First-principles data

Compound  Space group  Case  Method  Remark  Result  lab value
Os₄CeP₃  #123  -  r2SCAN meta-GGA  -  density 13.24 g/cm3; signed distance to the hull of all other phases (positive above) 146 meV per atom; energy of cohesion 6.35 eV/atom; density of states at the Fermi energy 0.37 per eV per atom  -
PdAc  #225  -  DFT (PBE)  -  atomic volume 30.6 Å³/atom  -
OsBaF₆  #148  -  r2SCAN meta-GGA  -  atomic volume 14.3 Å³/atom  -
ZIF built from Be nodes and linkers having Cl in position 2 and H in positions 4 and 5  -  -  PBE perturbation theory  -  refractive index n 1.423  -
PtRbCsGe  #40  -  r2SCAN+rVV10  -  computed min. direct gap 0.29 eV  -
PdLi  #187  (0001) surface plane  DFT (PBE)  -  surface formation energy 1.12 J m-2  -
Mg incorporated in a 20-nanometer Ga₁₇In₁₉N₃₆ film  -  -  VASP (HSE06 on PBE+U geometries)  -  transition level referenced to the VBM 0.1122 eV; base-10 logarithm of the SRH lifetime τ_SRH -4.51 s  -
ZrNBr  #59  -  r2SCAN+D4  -  E_form -1.92 eV/atom  -
GaAs containing 10^18.1 Be atoms/cm³, grown at 675 °C and anion richness 0.8 (0 = anion-poor, 1 = anion-rich)  -  -  VASP (PBEsol)  in holes, at the solubility limit  log10 doping limit (cm⁻³) 20.62  -
Ge:Ga (N_Ga = 10^18.9 cm⁻³, T_growth = 900 °C)  -  -  Ours   (r2SCAN)  -  log₁₀ of the hole density in cm⁻³ 18.91; acceptor transition level relative to the VBM 0.00847 eV; solute supersaturation Δμ -1.06 eV  -
AlIr₂Li  #225  -  r2SCAN meta-GGA  -  magnetic moment 0.00 μB per atom  -
Sr₂BaS₃  #139  -  HSE06 hybrid DFT  -  computed min. direct gap 3.39 eV  -
NaAs₄O₆Cl  #8  -  HSE06 hybrid DFT  -  computed min. direct gap 4.60 eV  -
MgTh  #221  -  r2SCAN meta-GGA  -  atomic volume 28.6 Å³/atom  -
YPb3  Pm-3m  -  DFT (PBE)  -  E_form -0.29 eV/atom  formation enthalpy = -112.1 kJ/mol, or -0.2905 eV/atom (direct isoperibol calorimetry)
Pd/Ir(111) slab with an applied strain of −1.3%  -  -  RPBE  -  d-band center relative to the Fermi level -2.30 eV; energy of the most favorable exchange with the second layer 0.77 eV; residual of OH from the linear scaling relationship (LSR) 0.06 eV  -
TiN/1.8-nm HfO₂/0.4-nm SiO₂ with 1 cap-plane Al, 2 oxygen-plane N and 4 contact-plane Hf atoms  -  -  VASP (PBE)  -  VT -0.213 V; areal carrier density in the channel 19.9 10¹²/cm²; effective work function (EWF) 3.98 eV  -
Li₅Si₂BO₈  #7  -  r2SCAN meta-GGA  -  density 2.67 g/cm3; signed distance to the hull of all other phases (positive above) 42 meV per atom; energy of cohesion 5.53 eV/atom  -
GeSe  #164  -  r2SCAN+D4  -  computed band gap 1.10 eV  GeSe (orthorhombic, Pnma): band gap = 1.16 eV
L10 TiGa  P4/mmm  -  r2SCAN+rVV10  -  density 6.38 g/cm3; signed distance to the hull of all other phases (positive above) -21 meV per atom; energy of cohesion 4.52 eV/atom; density of states at the Fermi energy 0.60 per eV per atom  -
SrAl2GeO6  P-1  -  DFT (PBEsol)  -  magnetic moment 0.00 μB per atom  -
ScSiTe  Cmcm  -  DFT (PBE)  -  E_form -0.71 eV/atom  -
ThBiI₇  #12  -  r2SCAN+rVV10  -  magnetic moment 0.00 μB per atom  -
NbZr  #221  -  r2SCAN meta-GGA  -  density 7.37 g/cm3; signed distance to the hull of all other phases (positive above) 161 meV per atom; energy of cohesion 5.90 eV/atom; density of states at the Fermi energy 1.37 per eV per atom  -